Simulation summary

We ran PET-OMat-S (machine-learned potential) on a sheet of Sn2SeS3 (+3% biaxial strain in its plane) (remark: without LO-TO splitting) and found that its ω<sub>max</sub>(Γ) is 309 cm^-1.

When monoclinic Cr<sub>2</sub>IrO<sub>9</sub>Sr<sub>3</sub> (C2/c, No. 15) is calculated with r²SCAN, the magnetic moment is 0.00 Bohr magnetons per atom.

When tetragonal Pb<sub>2</sub>Se<sub>2</sub>SnTe (I4mm, No. 107) is calculated with GLLB-SC, the conduction-band effective mass is 0.31 m0.

We ran GGA-PBE on orthorhombic As<sub>3</sub>In<sub>4</sub>P (Cmm2, No. 35) (+1.2% equibiaxial strain in (100)) (remark: without LO-TO splitting) and found that its ω<sub>max</sub>(Γ) is 285 cm^-1.

When Er4Mn7Si6 (Im-3m) is calculated with GGA-PBE, the enthalpy of formation is -0.43 eV per atom.

We ran DFT-LDA on trigonal HfSSe (P3m1, No. 156) and found that its computed VBM–CBM gap is 0.30 eV.

We ran GGA-PBEsol on tetragonal MgO<sub>3</sub>Zn<sub>2</sub> (I-4m2, No. 119) (-2.4% equibiaxial strain in (001)) and found that its lowest ω<sub>opt</sub>(Γ) (< 0 if imaginary) is 110.7 cm^-1.

When orthorhombic B<sub>4</sub>W (Immm, No. 71) is calculated with GGA-PBEsol (remark: without LO-TO splitting), the ω<sub>max</sub>(Γ) is 865 cm^-1.